Calculated properties

Task: estimate the r2SCAN+rVV10 result for Cs5AuBi2 (space group R-3m).
Answer: atomic volume 46.0 Å³ per atom

Q: What does r2SCAN give for Y3Co2Sn7 (space group Cmmm)?
A: The atomic volume is 22.9 Å³ per atom.

Q: What does r2SCAN give for orthorhombic TiMnSi (space group No. 62)?
A: The atomic volume is 14.2 Å³ per atom.

Q: What does r2SCAN give for tetragonal Zr2Pt3CuSi4 (space group No. 115)?
A: The atomic volume is 15.8 Å³ per atom.

Q: What does r2SCAN+rVV10 give for rhombohedral Y2N (space group No. 166)?
A: The atomic volume is 21.0 Å³ per atom.

Q: What does r2SCAN give for tetragonal Sr2AgAl3Ge4 (space group No. 115)?
A: The atomic volume is 21.6 Å³ per atom.

Q: What does r2SCAN+rVV10 give for monoclinic Sr2AlGeP (space group No. 11)?
A: The atomic volume is 28.4 Å³ per atom.

Q: What does r2SCAN+rVV10 give for tetragonal Cs2SeBr2Cl4 (space group No. 139)?
A: The atomic volume is 31.0 Å³ per atom.

Task: estimate the r2SCAN+rVV10 result for monoclinic Ca2HgBr6 (space group No. 12).
Answer: atomic volume 31.2 Å³ per atom

Q: What does r2SCAN+rVV10 give for Rb3SrCd2Br9 (space group P-3m1)?
A: The atomic volume is 35.2 Å³ per atom.

Task: estimate the r2SCAN+rVV10 result for KAmGeS4 (space group P21).
Answer: atomic volume 25.5 Å³ per atom

Q: What does r2SCAN give for tetragonal ZrPd6Au (space group No. 123)?
A: The atomic volume is 15.8 Å³ per atom.